Computed values

InGaZnO₄ (amorphous, low density, 5.24 g/cm³), metal with a share of the trapped electrons at an O vacancy holding one H (charge -1; with two electrons trapped on metals)
functional: LAK ΔSCF on r2SCAN geometries
remark: not checked against measurements; a learned potential made the glass; without the cell's charged background, about 0.2 eV higher per unit of positive charge; some sites may ionize in a larger cell; some sites include a lasting rearrangement of the glass; most sites are probably less stable than at charge +1
ΔE_B(In 3d) relative to the In average in the defect-free film (mean of 23 sites where the atom is In): -0.44 eV
ΔE_B(In 3d) relative to the In average in the defect-free film (minimum of 23 In sites): -1.23 eV
In 3d binding energy minus its mean over In atoms in the defect-free film, highest of 23 sites where the atom in question is In: 0.33 eV
ΔE_B(In 3d) relative to the In average in the defect-free film (mean of the 12 sites coordinated to 3 O): -0.37 eV
ΔE_B(In 3d) relative to the In average in the defect-free film (mean of the 9 sites coordinated to 4 O): -0.61 eV